r²SCAN+rVV10 run on a shorted capacitor of wurtzite ZnO (0001) between RhAl(110) electrodes, 8 cation planes thick, CsCl-type RhAl strained to fit the film, abrupt single-domain model (remark: not checked against measurements; the electrode is strained by up to 6.0%; carriers spilled into the film in r2SCAN+rVV10, so barriers and fields reflect a pinned band edge, not the interface) finished: out-of-plane polarization in the film's middle as a share of the bulk's = 103 %
r²SCAN+rVV10 run on wurtzite Al0.67Sc0.33N(0001) film sandwiched between two Mo(110) electrodes under short-circuit boundary conditions, 8 cation planes thick, ordered alloy with zigzag chains of the rarer cation, bcc Mo strained to fit the film, abrupt single-domain model, with 1/3 N removed and 1/3 O added for each outermost cation at its top interface, polarized toward the top interface (remark: not checked against measurements) finished: out-of-plane polarization in the film's middle as a share of the bulk's = 100 %
r²SCAN+rVV10 run on a shorted capacitor of polar (Pca21) Hf0.5Zr0.5O2 (111) between Pt(111) electrodes, 6 cation planes thick, ordered alloy, fcc Pt strained to fit the film, abrupt single-domain model, polarization counted from cubic fluorite, with 1/2 N added for each outermost cation at its top interface, polarized toward the top interface (remark: not checked against measurements; an electrode reconstructed) finished: out-of-plane polarization in the film's middle as a share of the bulk's = 91 %
r²SCAN+rVV10 run on short-circuited TiN(111)/Pca2_1-Hf0.5Zr0.5O2(001)/TiN(111) heterostructure with each electrode terminated by its Ti plane, 8-cation-plane film, ordered alloy, TiN (rock salt) strained in-plane to the film, abrupt interfaces, single domain, P referenced to cubic fluorite, Nb replacing the metal in the electrode's interfacial plane at the top interface, P pointing away from the top interface (remark: not checked against measurements; the film became distorted at an interface) finished: out-of-plane polarization in the film's middle as a share of the bulk's = 89 %
r²SCAN+rVV10 run on polar Pca2_1 Hf0.5Zr0.5O2(111) slab between the (0001) faces of two ruthenium electrodes shorted together, 6 cation planes thick, ordered alloy, hcp Ru strained to the oxide's in-plane lattice, abrupt single-domain model, P relative to fluorite (cubic), top Ru electrode with its interface plane replaced by Pt, P toward the top interface (remark: not checked against measurements) finished: out-of-plane polarization in the film's middle as a share of the bulk's = 110 %
r²SCAN+rVV10 run on wurtzite Al0.67Sc0.33N(0001) grown on Pt(111) and capped with Pd(111), under short-circuit conditions, 8 cation planes thick, ordered alloy with zigzag chains of the rarer cation, fcc Pt and fcc Pd strained to fit the film, abrupt single-domain model, polarized toward the top interface (remark: not checked against measurements) finished: out-of-plane polarization in the film's middle as a share of the bulk's = 100 %
r²SCAN+rVV10 run on short-circuited HfN(111)/Pca2_1-HfO2(001)/HfN(111) heterostructure with each electrode terminated by its N plane, 8 cation layers, rock-salt HfN strained to match the film, abrupt interfaces, single domain, polarization referenced to cubic fluorite (remark: not checked against measurements; the electrode is strained by up to 5.8%; an electrode reconstructed) finished: out-of-plane polarization in the film's middle as a share of the bulk's = 106 %
r²SCAN+rVV10 run on wurtzite Zn0.67Mg0.33O(0001) film sandwiched between two Mo(110) electrodes under short-circuit boundary conditions, 8 layers of cations, ordered alloy, minority-cation zigzag chains, bcc Mo electrode at the film's in-plane lattice constant, monodomain (remark: not checked against measurements; the electrode is strained by up to 5.3%; an interface reacted; carriers spilled into the film in r2SCAN+rVV10, so barriers and fields reflect a pinned band edge, not the interface) finished: out-of-plane polarization in the film's middle as a share of the bulk's = 102 %